Task: estimate the PBEsol result for Zn₇Ag [P6̄m2].
Answer: density of electronic states g(E) within roughly 0.4 eV on either side of the Fermi level 0.190 states/eV per atom

Task: estimate the PBE result for neutral Biᵢ in zinc-blende gallium bismide (supercell of 32 atoms).
Answer: largest host-atom relaxation distance 2.702 Å

Q: What does PBE give for the (010) surface of m-lithium metazirconate (9.1 Å slab)?
A: The CBM depth below vacuum is 2.4 eV.

Q: What does r²SCAN give for the (110) surface of rock-salt lead(II) selenide [Fm3̄m] (14.9 Å slab) (remark: doubtful: it includes the strain energy of another functional's geometry)?
A: The specific surface energy is 0.4 J/m^2.

Q: What does PBEsol give for O substituting for H in LaH2F [P6/mmm] (6.25% O) (remark: doubtful: the moment doesn't fit the electron count, so bands are partly filled on this k-mesh)?
A: The total spin moment ms of the cell is 0.556 μB and the maximum spin magnetic moment on a single atom is 0.069 μB.

Q: What does r²SCAN give for the (11-20) surface of TaN [P-6m2] (5.8 Å film) (remark: doubtful: it includes the strain energy of another functional's geometry)?
A: The specific surface energy is 3.4 J/m^2.

Q: What does rev-vdW-DF2 give for Se(Te) in WZrS₂Te₂ [P6̄m2] (substituted fraction x = 1/8) (remark: doubtful: it includes the strain energy of another functional's geometry)?
A: The substitution energy E_sub is -0.7 eV.

Q: What does PBEsol give for the (001) surface of anosovite-type tritantalum pentanitride (5.1 Å slab)?
A: The CBM depth below vacuum is 4.5 eV.

Q: What does LAK give for CaAgAs [P31m]?
A: The calculated energy gap between occupied and unoccupied states is 0.016 eV.

Task: estimate the LAK result for a nanosheet of CdCl₂ (cadmium(II) chloride).
Answer: CBM depth below vacuum 3.6 eV

Q: What does HSE06@PBE give for the (010) surface of Ga2GeSiO7 [Cm] (8.1 Å film)?
A: The calculated min. direct gap is 3.673 eV.

Q: What does vdW-DF-cx give for neutral Vac(Se) in 1T-titanium(IV) selenide (Se-rich case, periodic cell with 27 atoms)?
A: The defect formation enthalpy ΔHf is 2.6 eV.

Task: estimate the PBEsol result for the (112̄0) surface of Ti₂Pt₂GeSi [R3m] (8.3 Å slab).
Answer: specific surface energy 2.2 J/m^2

Q: What does r²SCAN give for a neutral B vacancy in cubic BAs [F-43m] (54-atom cell, B-rich) (remark: doubtful)?
A: The defect formation enthalpy ΔHf is 2.4 eV.

Task: estimate the PBEsol result for a (11-20) film of ZrB2 (about 8 Å thick, with Sc for the outermost Zr).
Answer: WF 3.7 eV

Task: estimate the PET-OMat-S (machine-learned potential) result for ZrMoW₂Te₈ [Pm] (remark: doubtful: it includes the strain energy of another functional's geometry).
Answer: energy relative to the composition-weighted average of ZrMo₃Te₈ and ZrW₃Te₈ in their Pm forms 0.774 meV/atom

Q: What does PBEsol give for the (112̄0) surface of MgZnO₂ [R3m] (9.7 Å slab)?
A: The valence band maximum below the vacuum level is 5.6 eV.

Task: estimate the PBEsol result for KAlGeO4 [P31c].
Answer: ΔHf -2.3 eV atom⁻¹

Task: estimate the PBEsol result for Cu₂TlSe₂ [I4/mmm].
Answer: density of electronic states g(E) within roughly 0.4 eV on either side of the Fermi level 0.455 states/eV per atom

Q: What does PBEsol give for N(S) (site 4 of 4) in 8H-zinc(II) sulfide [P6₃mc] (with 4.17% nitrogen)?
A: The calculated largest gap near EF is 1.884 eV and the calculated energy gap between occupied and unoccupied states is 0.000 eV.
In the lab, undoped ZnS (8H, P63mc) shows a band gap of 3.83 eV.

Task: estimate the PBEsol result for the (001) surface of orthorhombic perovskite scandium orthoaluminate (4.9 Å slab).
Answer: specific surface energy 1.8 J/m^2

Q: What does PBEsol give for the (010) surface of ScInN₂ [Pmmn] (4.6 Å slab)?
A: The CBM depth below vacuum is 2.9 eV.

Task: estimate the LAK result for Nb(W) in δ-tungsten mononitride (substituted fraction x = 1/18) (remark: doubtful: it includes the strain energy of another functional's geometry).
Answer: substitution energy E_sub -2.2 eV

Q: What does PBEsol give for β-carborundum?
A: The cell parameter a is 4.356 Å.
Measurements on it find a = 4.36 Å (3C, 300 K).

Q: What does PBE give for α-lanthanum carbide?
A: The density of electronic states g(E) within roughly 0.4 eV on either side of the Fermi level is 0.344 states/eV per atom.

Q: What does PBE give for a film with its surfaces parallel to the (0001) planes of RbSn₃ (t ≈ 8 Å, outermost Rb atoms replaced with Ba)?
A: The density of electronic states g(E) within roughly 0.2 eV on either side of the Fermi level is 0.952 states/eV per atom.

Task: estimate the r²SCAN result for AlIn₇P₃As₂Sb₃ [Pm].
Answer: theoretical density 5.139 g/cc, nearest-neighbor distance averaged over all atoms 2.572 Å, cell parameter a 7.517 Å, cell length b 8.705 Å, lattice parameter c 7.533 Å and lattice angle β of the conventional cell 109.4 °

Task: estimate the PBEsol result for Au substituting for Co (site 1 of 4) in Fe3Co4Ni5 [Pmm2] (25% Au).
Answer: cell parameter a 3.548 Å, cell length b 3.522 Å, lattice parameter c 10.71 Å, average bond length at the dopant site (12 nearest neighbors) 2.579 Å and relative change in volume per atom 5.507 %

Task: estimate the PBEsol result for TaB₂ (tantalum diboride) [Cmmm].
Answer: density of electronic states g(E) within roughly 0.4 eV on either side of the Fermi level 0.330 states/eV per atom

Q: What does PBEsol give for the (001) surface of Ru2Si [Pnma] (3.7 Å film)?
A: The nearest-neighbor distance averaged over all atoms is 2.387 Å, the film thickness t from the outermost nuclear positions is 2.536 Å and the shortest interatomic distance is 2.296 Å.

Q: What does WC give for neutral Oᵢ in GeSiO₄ [Cmmm] (24-atom simulation cell, with respect to the elemental phases) (remark: doubtful: it includes the strain energy of another functional's geometry)?
A: The defect formation enthalpy ΔHf is 3.4 eV.

Q: What does PBEsol give for the (111) surface of fluorite-type cobalt disilicide [Fm3̄m] (9.2 Å slab)?
A: The density of electronic states g(E) within roughly 0.2 eV on either side of the Fermi level is 0.661 states/eV per atom.